Within HSE06 ΔSCF on r²SCAN+rVV10 geometries, an O atom (in a molecule with no bond to the surface; bonded to H and C; donating an H bond to O) of intact adsorbed HCOOH on hydroxylated α-Al₂O₃(0001) (15.3 bridging OH/nm²) (surface concentration Γ = 0.73 nm⁻²) (remark: not checked against measurements) is found to have an O 1s BE shift (ref. O bound to H and C in HCOOH gas) of -2.99 eV.
Within PBEsol + Boltzmann transport with a constant relaxation time, hexagonal titanium diboride (geometry optimized at the r²SCAN level) (remark: the same calculation in r2SCAN missed its lab check on Hall coefficients for a constant mean free path) is found to have a low-field ordinary Hall constant at 295 K for a field applied along the a direction (positive if hole-like) of -32.0 ×10⁻¹⁰ m³/C, a low-field ordinary Hall coeff. (295 K, B ∥ c, n-type negative) of -21.9 ×10⁻¹⁰ m³/C and an ordinary RH at 295 K (low-field limit, directional average, negative if electron-like) of -28.6 ×10⁻¹⁰ m³/C.
Within RPBE//r²SCAN+rVV10, pentakis(dimethylamido)tantalum adsorbed on TiN(111) with θ(O) = 1 at the next N sites and θ(H) = 1/3 on top of the O (surface cell area 0.93 nm²) (remark: not checked against measurements) is found to have an adsorption energy for molecular (undissociated) adsorption, negative if favorable of 0.76 eV.
the gas-phase reaction TiCl3(OMe) → TiHCl3 + HCHO was studied in ωB97M(2)//PBE0-D3(BJ) (remark: not checked against measurements; the saddle lies below the separated products), where its one-step enthalpic barrier at 298 K equals 266.7 kJ/mol.
Within ωB97M-V//ωB97X-D3(BJ), the gas-phase dissociation InH(NMe3)⁻ (in loosely held pieces) → In(NMe3) + H⁻ (remark: not checked against measurements; the ion is at best metastable; a dipole-bound anion wouldn't show in this basis) is found to have a reaction energy for dissociation at 0 K of 1.78 eV.
An O atom (bonded to 2 In and 2 Zn; 3.79 Å from the defect) at interstitial H (charge -1; as H on metal; nearest metals In at 1.8 Å, Zn at 1.9 Å, Zn at 1.9 Å, Zn at 2.3 Å and Ga at 3.2 Å) in amorphous phase of In-Ga-Zn-O with 2:1:1 cation stoichiometry was studied in r2SCAN meta-GGA (remark: not checked against measurements; a learned potential made the glass; usually not the lowest form at this charge; without the cell's charged background, about 0.2 eV higher per unit of positive charge; with the core hole its sign may differ), where its initial-state chemical shift of the O 1s binding energy from its mean in the defect-free film equals -0.36 eV and its initial-state contribution to the O 1s binding energy shift, referenced to the same atom with no defect present equals -0.38 eV.
MoO2Cl2 adsorbed on a full inhibitor layer of acetylacetone (enol) (bound by Hacac → C5H7O2* + ½ H2; 2.7 per nm²) on bare Cu(111) (1.48 nm² cell) was studied in transition-state theory on r²SCAN+rVV10 (remark: not checked against measurements; the adsorbed precursor is ionized, so this holds only at about one per cell; with estimated vibrations), where its activation energy for molecular desorption from the Arrhenius equation at 400 °C equals 0.59 eV, its log10(ν_des / s⁻¹) for desorption of the intact molecule at 400 °C equals 16.4, its base-10 logarithm of the rate constant for desorption of the intact molecule in s⁻¹ at 250 °C equals 10.8, its base-10 logarithm of the rate constant for desorption of the intact molecule in s⁻¹ at 400 °C equals 12.0 and its base-10 logarithm of the rate constant for desorption of the intact molecule in s⁻¹ at 550 °C equals 12.8.
an unsupported 6-cation-layer (001) slab cleaved from ferroelectric o-HfO₂ (Pca21) (slab at -1.5% equibiaxial strain, polar axis along [001], coverage of 1 OH⁻ (positive face) and 1 H⁺ (negative face) per 25 Å²) was studied in r²SCAN+rVV10 (remark: not checked against measurements; rough, as the bare film leaves this phase), where its E_ads per charge pair put on the faces of the bare film by taking up H₂O (negative if favourable) equals -0.926 eV.